Computed values

Task: estimate the dielectric-dependent r2SCAN hybrid on r2SCAN geometries result for Co substituting for Al at a mixed (a+c) threading dislocation in AlN (space group P63mc, hexagonal) (b = 1/3⟨11-23⟩, line direction [0001], slip plane (1-100), lowest-energy core found, one defect every 10.0 Å along the line) (remark: the same calculation in r2SCAN missed its lab check in Si; may not be converged with the cell's size).
Answer: defect–dislocation interaction energy at defect charge q = -1, with attraction counted as positive 1.13 eV